First-principles data

Within DFT (r2SCAN), HfMoFe$_{4}$ (space group F$\bar{4}$3m, no. 216) is found to have a reflectance (450 nm) of 58 %, a reflectance (550 nm) of 61 %, a reflectance (633 nm) of 61 % and a reflectance (650 nm) of 62 %.

Al$_{5}$As$_{3}$S$_{3}$ (space group Pmm2, no. 25) was studied in DFT (r2SCAN), where its shear modulus equals 30.0 GPa, its Young's modulus equals 75.5 GPa, its Poisson ratio equals 0.26, its density equals 3.01 g/cm³, its hydrostatic bulk modulus equals 51.8 GPa and its universal anisotropy index equals 1.1.